First-principles data

Calculations on Fe2Ni (P-3m1) (-3.6% biaxial strain in the (0001) plane, other dimensions held) with DFT (LDA) yield a theoretical band gap of 0.00 eV. Calculations on Ru4Ge3C (#146) (+1.5% uniaxial deformation along [0001], cell otherwise fixed) with WC (remark: doubtful: the gap is so narrow that the bands may be crossed or inverted) yield a theoretical band gap of 0.06 eV. Calculations on In2NSb (#115) with DFT (LDA) yield a theoretical band gap of 0.00 eV. Calculations on La8N4S3Se3 (#6) with PBE0@PBE yield a theoretical band gap of 2.58 eV. With DFT-PBE, we obtain for Mg3Zn5SSe7 (#6) a theoretical band gap of 1.60 eV. Calculations on alpha-quartz GeO2 (P3121) with DFT-HSE06 yield a theoretical band gap of 5.35 eV. Experimentally, it has a band gap of 6.6 eV (hexagonal, quartz type). With LDA (VWN), we obtain for Sr2Pb2O3S (#42) (+1.6% equibiaxial strain in (001)) a theoretical band gap of 0.54 eV. With HSEsol, we obtain for Ge2SbScTe5 (#156) (with the lattice vectors of Ge2SbAlTe5) a theoretical band gap of 0.61 eV. With PBE+D3(BJ), we obtain for Al2O3 (#148) a theoretical band gap of 5.96 eV. Measurements on Al2O3 (phase not stated) find a band gap of 8.8 eV. With DFT-PBEsol, we obtain for rock-salt YTe a theoretical band gap of 0.00 eV. Experiment gives YTe (Fm-3m) a band gap of 0 eV (a metal, no gap). With DFT-PBE, we obtain for In3GaAlSb5 (#8) (+1.5% uniaxial deformation along [100], cell otherwise fixed) a theoretical band gap of 0.00 eV. Calculations on AlB5N6 (#189) with PBE0 yield a theoretical band gap of 5.92 eV.